Calculated properties

yavapaiite-type BaZrP2O8, chlorine atom occupying an oxygen lattice site (site 2 of 3), 1 in every 32 substituted by PBEsol → substitution energy E_sub 4.27 eV
PoHgSe2 in #12, nanosheet, 1 ML by HSE06+D3 → nearest-neighbor distance averaged over all atoms 2.565 Å, distance between the outermost atomic planes 3.009 Å, lattice parameter a 4.067 Å, lattice parameter b 6.692 Å